thermal ALD of RhAl on Al/Rh-terminated RhAl(110) from Rh(CH2CHCH2)3, then Al(N(CH3)2)3, then H2, doses: 10 Pa for 2 s then 100 Pa for 10 s then 100 Pa for 10 s, with 5 s purges by a mean-field microkinetic model on optB88-vdW//rev-vdW-DF2 (worse than guessing on published processes) (remark: this model missed its lab check; the model has no sink for the precursor's carbon, so any that stays limits growth; no growth of RhAl, with solid AlN favoured; that may be false, as this functional puts deposition too far uphill; not yet steady) → net Al gain per ALD cycle at a substrate temperature of 100 °C 0.031 atoms/nm², net Rh gain per ALD cycle at a substrate temperature of 100 °C 0.031 atoms/nm²